First-principles data

Tl12NFBr8 (P4/m), +1.5% shear strain between [001] and [100] by PW91 => theoretical E_g^dir 1.030 eV
FeMnNi2 (P3m1, trigonal), using the FePtNi2 cell parameters by r2SCAN meta-GGA => total magnetic moment per atom 2.00 μB/atom
Pb2HfTiO6 (P4/mmm) by DFT (PBE) (remark: doubtful) => effective mass of electrons 0.76 m_0
CoMnO6Sr2 (Fm-3m, cubic), uniaxial strain ε = -2.4% along [110] by DFT (PBE) => theoretical bandgap energy 0.00 eV
Sr2Mn2ZnSn3 (I4mm), on the lattice of Sr2Mn2ZnBi3 by r2SCAN meta-GGA => total magnetic moment per atom 0.83 μB/atom
Bi2FeO6Ru (R3, rhombohedral), +3% axial strain along [0001] at fixed cross-section by DFT (PBE) => mean nearest-neighbour (NN) spacing 2.084 Å, d_min(Fe–first shell) 1.977 Å, largest Fe–ligand distance in the first coordination shell 2.239 Å
Cd3Pd (Pm-3m, cubic), uniaxial strain ε = -1.5% along [001] by DFT (PBEsol) => density of states N(E) averaged over approximately E_F ± 0.2 eV 0.305 states/eV per atom, average Fermi velocity 11.89 10⁵ m/s, total energy per atom referenced to zero strain 0.237 meV atom⁻¹, applied uniaxial stress (σ > 0 for tension) -0.398 GPa
Ni3Cu5 (P2/m), +0.75% biaxial strain in the (010) plane by EAM (force field) => cell volume per atom 11.7 Å³ per atom